Calculated properties

Calculations on YFeIn (C2/m) with DFT-r2SCAN yield a nearest neighbours (Fe–Fe) of 2.35 Å, a nearest neighbours (Fe–In) of 2.70 Å and a nearest neighbours (Y–Fe) of 2.92 Å.
Calculations on titanium nickel platinum germanide (Ti2NiPtGe2) (Pm) with DFT-r2SCAN yield a nearest neighbours (Ni–Ge) of 2.41 Å, a nearest neighbours (Ti–Ni) of 2.41 Å and a nearest neighbours (Ti–Pt) of 2.53 Å.
With r²SCAN+U, we obtain for LiVH2P2O8 (P21212) a nearest neighbours (H–O) of 1.00 Å, a nearest neighbours (P–O) of 1.52 Å, a nearest neighbours (Li–O) of 1.96 Å and a nearest neighbours (V–O) of 1.97 Å.
With DFT-r2SCAN, we obtain for intermetallic SrPt2ZnGa (I-4m2) a nearest neighbours (Pt–Ga) of 2.55 Å, a nearest neighbours (Pt–Zn) of 2.55 Å and a nearest neighbours (Sr–Pt) of 3.30 Å.